Calculated properties

r2SCAN+rVV10 run on film of Mg₃P₂O₈(011) [P2₁/c] on HfO₂(100) [P4₂/nmc] finished: W_sep = 1.14 J m⁻², shortest nearest-neighbor distance across the interface = 1.96 Å, dipole potential step across the interface = 1.54 eV
r2SCAN+rVV10 run on Au(111) on MgF2(110) (rutile structure) (remark: this method failed a lab check: a work of adhesion's change between two substrates) finished: W_sep = 0.440 J m⁻², adhesion work (no more than twice the surface energy of the metal) = 0.442 J m⁻², angle of contact = 130 degrees